DFT results

According to r2SCAN+U, cubic MnThF6 [Fm-3m, cubic] has a calculated density of 4.04 g/cm3 and a decomposition energy (negative if stable) of 90 meV/atom.

At the r²SCAN level, triclinic Tl3B3S10 [P-1, triclinic] shows an ε∞ (r2SCAN) of 5.77.

According to r²SCAN, orthorhombic rubidium lead trifluoride (RbPbF3) [Pna21, orthorhombic] has a net magnetization of 0.00 μB/atom.

According to GGA-PBEsol, orthorhombic IrZnGa [Fdd2, orthorhombic] has a V/N of 13.8 Å3/atom.